DFT results

r2SCAN+rVV10 gives NiPd2P4S2 in P21/c, monoclinic a magnetic moment of 0.00 μ_B/atom. r²SCAN predicts that Sc3Hf4N8 in C2/m has a density ρ of 8.77 g/cm³, a ΔE vs. competing phases of 79 meV/atom, a cohesive energy per atom of 7.02 eV per atom and a density of states at the Fermi energy of 0.11 per eV per atom. r2SCAN+rVV10 gives Ge5As4P25 in C2, monoclinic a magnetic moment of 0.00 μ_B/atom. r²SCAN predicts that the (11-21) face of Sr2SnO4 in P-62m, hexagonal has a surface energy per unit area of 1.08 J/m2. r²SCAN predicts that MnIr2Se4 in C2/m, monoclinic has a modulus of rigidity of 43 GPa and a tensile modulus of 109 GPa. HSE06 predicts that MoSe2 in P63mc, hexagonal (carriers: electrons) has a minimum direct CB1–CB2 splitting near the CBM (HSE06, up to 5 eV) of 0.02 eV. r²SCAN predicts that the (011) face of CaRuIr in Imma, orthorhombic has a surface energy per unit area of 1.54 J/m2. r²SCAN gives the (113) face of ordered Hf0.5Ti0.5Pt2Zn in P4/mmm, tetragonal a workfunction of 4.53 eV.